First-principles data

Pca2₁ ZrO$_{2}$ with 6.25% Er on cation sites, compensated by vacancies on 1.56% of O sites (biaxially strained (0%) (111) film, single Zr$_{30}$Er$_{2}$O$_{63}$ SQS, coherent polarization reversal by exchange of the polar and nonpolar spacer layers) was studied in HSE06 on r2SCAN+rVV10 geometries (remark: not checked against measurements), where its switching barrier equals 31.9 meV per formula unit.
Within HSE06 on r2SCAN+rVV10 geometries, a 5-cation-layer (10-10) free-standing slab of La$_{2}$O$_{3}$ in the hexagonal P-3m1 phase (hkl relative to a 3.9 Å × 3.9 Å × 6.1 Å cell, unpassivated) (remark: not checked against measurements; the k-mesh can miss a band edge) is found to have an ionisation energy (face with the higher vacuum level) of 5.58 eV, an ionisation energy (face with the lower vacuum level) of 5.55 eV, an electron affinity (face with the higher vacuum level) of 1.47 eV, an electron affinity (face with the lower vacuum level) of 1.44 eV and a calculated band gap (counting any surface states) of 4.11 eV.
Within harmonic transition-state theory on optB88-vdW//rev-vdW-DF2, the reaction Co(acac)3* → Co(CH3C(O)CHC(CH2)O)(acac)2* + H* on Co/Si-terminated CoSi(100) precovered with 1.9 N(CH3)2 per nm² (1.56 nm² cell, acac: acetylacetonate) (remark: the same calculation in rev-vdW-DF2 missed its lab check on clean surfaces' barriers; may be too fast, as any rise to the separated fragments isn't counted) is found to have a log10 of the forward rate constant in s⁻¹ (200 °C) of 8.1, a log10 of the forward rate constant in s⁻¹ (300 °C) of 9.0 and a log10 of the forward rate constant in s⁻¹ (400 °C) of 9.6.
Within RPBE//r2SCAN+rVV10, the ligand transfer F* + HCl → Cl* + HF, which hands Cl to a top Hf atom (originally bonded to 6 F) on amorphous HfOF$_{2}$ (1.39 nm² slab cell) (remark: not checked against measurements; one site of one small amorphous model) is found to have an adsorption energy before reaction (negative if bound) of -0.06 eV, a reaction energy (from the separated reactants to the separated products) of 0.30 eV, a reaction energy (from the separated reactants to the adsorbed products, before desorption) of 0.41 eV and a desorption energy of the gaseous product of -0.10 eV.
interstitial O in amorphous In-Ga-Zn oxide (In:Ga:Zn = 2:1:3) (charge 0, as a peroxide ion, with O bonded to Zn at 1.98 Å, Zn at 2.06 Å, Zn at 2.07 Å, and O bonded to Zn at 1.92 Å, In at 2.20 Å) was studied in r²SCAN (remark: a learned potential made the glass), where its O-O bond length equals 1.478 Å, its highest harmonic wavenumber of the defect's atoms, with the host held equals 877 cm-1 and its mean Bader charge of that O equals -0.71 e.
a V_O–H pair near the Al$_{2}$O$_{3}$/GaN(0001) heterointerface (Ga-face (0001) GaN/a-Al$_{2}$O$_{3}$ interface 1, 4.8 Å into the Al$_{2}$O$_{3}$) was studied in HSE (remark: one site in one model; includes a wider rearrangement of the stack; the defect moves or rebonds away from this site; a lower structure may be missing; the passivant doesn't stay bonded at the defect; not checked against measurements), where its binding energy (positive if bound) relative to a free H atom (Fermi level at the VBM of GaN) equals 3.66 eV and its binding energy (positive if bound) relative to a free H atom (Fermi level at mid-gap of GaN) equals 2.06 eV.
The removal of one surface atom as SiF4(g) on silicon (111) surface, fully fluorine-terminated with one F per top Si atom, after adsorbing 1.7 F per nm² (1.15 nm² slab cell) was studied in RPBE//r2SCAN+rVV10 (remark: not checked against measurements; a rebuilt layer, which a real surface needn't reach; an upper bound; its electronic state is in doubt), where its removal energy (at the easiest site found, with any ligands taken from the surface) equals 0.48 eV.
An In atom (bonded to 5 O and 1 H; to 5 O without the defect; 2.27 Å from the defect) at interstitial H (charge -1; as H on metal; nearest metals Zn at 1.7 Å, Zn at 1.9 Å, In at 2.3 Å, Zn at 2.5 Å and Zn at 3.1 Å) in non-crystalline In–Ga–Zn oxide with [In]:[Ga]:[Zn] = 5:1:6 was studied in r²SCAN (remark: such values missed their lab check, which had only other elements; a learned potential made the glass; usually not the lowest form at this charge; includes a lasting rearrangement of the glass), where its quadrupole coupling C_Q of ¹¹⁵In equals 272 MHz and its field-gradient asymmetry η equals 0.36.
Cu randomly substituted for Ti in TiN (space group Fm-3m, #225) (defect-to-lattice-site ratio 2.9:100, corresponding to 6% of the titanium positions) was studied in r2SCAN on PBEsol geometries, where its density of states at the Fermi level equals 0.37 states/(eV atom).
Within r2SCAN+rVV10 with HSE06 band edges, the C$_{Cd}$ defect in zincblende CdTe (space group F-43m, #216) (under the most favourable growth conditions for the dopant, Δμ_C = 0 eV and Δμ_Cd = -1.03 eV relative to the elemental phases) (remark: not checked against measurements) is found to have a formation energy with Fermi level at valence band top (charge +2) of 4.20 eV, a formation energy with Fermi level at valence band top (charge +1) of 4.44 eV, a formation energy with Fermi level at valence band top (charge 0) of 5.00 eV, a formation energy with Fermi level at valence band top (charge -1) of 6.74 eV, a formation energy with Fermi level at valence band top (charge -2) of 9.00 eV and a formation energy with Fermi level in mid gap of 5.00 eV.
Within rev-vdW-DF2, gaseous TiC14H34N4O3, the monomer of Ti2(C7H17N2O)4O2 (C7H17N2O has SMILES CN(C)CC([O-])CN(C)C) (from the C2/c crystal, 2 f.u. per primitive cell, disorder replaced by an ordered model) is found to have a dipole moment of 2.80 D.
Within GGA-PBEsol, the band of the rock of CH3 bonded to Si (mixed with the rock of CH3 bonded to Si and W; the higher in wavenumber of 2 such; one mode per cell) at the reacting site after the step SiMe3(NMe2) → SiMe3* + NMe2* on bare tungsten (110) substrate (1.1 nm² per periodic cell) (remark: such values missed their lab check in r2SCAN+rVV10; the product may have lower forms) is found to have a harmonic wavenumber of 786 cm-1.
An Al atom (bonded to 3 C, and to O of the surface) of intact adsorbed AlEt3 on β-Si$_{3}$N$_{4}$ (0001) with surface densities of 6.0 nm⁻² for OH and 6.0 nm⁻² for NH (surface coverage 0.67 nm⁻²) was studied in HSE06 ΔSCF on r2SCAN+rVV10 geometries (remark: not checked against measurements; the surface is metastable, as it has a lower form), where its core-level Al 2p3/2 binding-energy shift (relative to Al bonded to 3 C in gaseous AlEt3) equals -1.43 eV.
XeF2 adsorbed on Ge(100)-(2×1), with one OH and one H on each dimer, and every OH on the same side of the row (coverage 0.78 per nm², intact) was studied in HSE06-D3//r2SCAN+rVV10 (remark: not checked against measurements; at best metastable, as a reacted form is lower in r2SCAN+rVV10), where its adsorption energy (negative if bound) equals -0.46 eV.
the aqueous cleavage of the Ge-Si bond of Ge(OH)F2-SiH3 (a cluster model of SiGe) by F⁻ (3 further explicit waters, etchant at 1 mol/L, associative path) was studied in ωB97M-V/C-PCM//B3LYP-D4 (remark: this method missed its lab check), where its Gibbs energy of the reactant complex relative to the separated reactants (25 °C) equals 2.7 kJ/mol, its Gibbs energy of the intermediate relative to the separated reactants (adduct, 25 °C) equals -14.2 kJ/mol, its Gibbs energy of the second transition state relative to the separated reactants (Ge-O forms, Ge-Si breaks and H transfer, 25 °C) equals 135.8 kJ/mol and its Gibbs energy of the product complex relative to the separated reactants (25 °C) equals -40.1 kJ/mol.
Within binary-encounter-Bethe (BEB) theory on G0W0 levels//ωB97X-D3(BJ), gaseous NbF4(OiPr) (name: tetrafluoro(isopropoxo)niobium) (remark: not checked against measurements) is found to have a peak total electron-impact ionization cross section of 18.0 Å² and an electron energy at the peak of the ionization cross section of 98 eV.
Within PBEsol on r2SCAN geometries, substitutional V on the Ru site in amorphous Ru$_{46}$W$_{28}$N$_{26}$ (mean value over the sites sampled) (remark: not checked against measurements; a learned potential made the glass; only 2 sites gave a value) is found to have a substitution energy (against bulk V and bulk Ru) of -1.33 eV.
Within LAK on r2SCAN geometries, an O atom (bonded to 1 In and 2 Ga at 1.80 to 2.07 Å) in amorphous In-Ga oxide (In:Ga = 1:5) (defect-free, quenched sample 8) (remark: such values missed their lab check; a learned potential made the glass) is found to have a quadrupole coupling C_Q of ¹⁷O of 4.59 MHz.
Within r²SCAN, a Ga atom (bonded to 5 O; to 4 O without the defect; 2.44 Å from the defect) at interstitial H (charge -1; as a hydroxyl; nearest metals Ga at 2.4 Å, Ga at 2.6 Å, Zn at 2.7 Å, Ga at 3.0 Å and Ga at 3.2 Å) in non-crystalline Ga-Zn oxide of metal composition Ga:Zn = 5:1 (remark: such values missed their lab check; a learned potential made the glass; metals trap two of the electrons; includes a lasting rearrangement of the glass) is found to have a quadrupole coupling C_Q of ⁷¹Ga of 10.2 MHz and a field-gradient asymmetry η of 0.31.
An O atom (neighbours Ga at 1.83 Å (which has 4 O), In at 2.08 Å (5 O), In at 2.23 Å (6 O); 2.41 Å from the defect) at an O vacancy holding one H (charge -1; as H on metal; the missing O was bonded to 2 In and 2 Ga; nearest metals Ga at 1.7 Å, Ga at 1.9 Å, In at 2.9 Å, In at 3.4 Å and In at 3.4 Å) in non-crystalline In–Ga–Zn oxide with [In]:[Ga]:[Zn] = 3:2:1 was studied in r2SCAN ΔSCF (remark: not checked against measurements; a learned potential made the glass; it may ionize in a larger cell; metals trap two of the electrons, and in HSE06 such forms are almost never as stable as charge +1; includes a lasting rearrangement of the glass; without the cell's charged background, about 0.2 eV higher per unit of positive charge), where its core-level O 1s binding-energy shift (relative to its element's mean in the defect-free film) equals 0.47 eV.
Within rev-vdW-DF2, an ordered monolayer of the phosphonic acid C11H26NO3P (R-PO(OH)2 → RPO3H* + H*, R = 11-aminoundecyl, H* on a surface anion) on uncovered (10-10) surface of hexagonal wurtzite-type ZnO (2.39 molecules per square nanometre, with 2 in the computational cell) (remark: not checked against measurements; protons moved, so the layer isn't quite the equation's product) is found to have a reaction energy per molecule (from the uncoated surface and the gas, negative if favourable) of -4.06 eV and a reaction energy per area (from the uncoated surface and the gas, negative if favourable) of -9.7 eV/nm².
Within HSE06 band edges on the r2SCAN+rVV10 line-up, a tetragonal P4mm BaTiO$_{3}$(001) ferroelectric capacitor with Pt(001) electrodes under short-circuit boundary conditions (17 cation planes (BaO termination), fcc Pt in-plane strained to match the film, abrupt single-domain, top-side terminal cations entirely replaced by Sr, P down with the top interface on its tail side) (remark: this method missed its lab check) is found to have an electron barrier (interface that the polarization points away from) of 1.28 eV, an electron barrier (interface that the polarization points toward) of 1.55 eV, a hole barrier (interface that the polarization points away from) of 2.06 eV and a hole barrier (interface that the polarization points toward) of 1.79 eV.
The Sn$_{Mo}$ defect in Mo$_{3}$Si (space group Pm-3n, #223) (chemical-potential range limited by precipitation of the pure elements or by vacancies forming spontaneously, without other compounds as competing phases) was studied in r²SCAN (remark: not checked against measurements), where its solution energy (Mo-rich, Sn from bulk Sn) equals 3.31 eV and its solution energy (Si-rich, Sn from bulk Sn) equals 2.87 eV.
The recoil ejection of AlCl from the surface of reconstructed a-Al$_{2}$O$_{3}$ surface with OH, where Cl has displaced OH at 5.4 per square nanometre (kick along the outward normal to the group fragment of 1 Al and 1 Cl as a whole with ligands that it shared with its neighbours, which has 3 Al-O and 1 Cl-Al bonds to the surface and whose Al lies 3.80 Å below the highest atom, 1.11 nm² cell at 0 K) was studied in RPBE on r2SCAN geometries (remark: not checked against measurements; a learned potential made the glass), where its frozen-atom removal energy (to take neutral fragment of 1 Al and 1 Cl far away with every atom frozen) equals 10.20 eV.